First-principles data

crystal & case & theory & remark & relative energy referenced to the average of the two adjacent charge states (if positive, not stable at any Fermi level) [eV] \\
\hline
amorphous InGaZnO4 (cooled at 270 K/ps) & O vacancy holding one H (charge 0; as H on metal; the missing O was bonded to 1 In, 1 Ga and 2 Zn; nearest metals Ga at 1.8 Å, Zn at 2.1 Å, In at 2.4 Å, Zn at 2.6 Å and Ga at 2.6 Å) & HSE06 hybrid DFT & not checked against measurements; a learned potential made the glass & 0.83 \\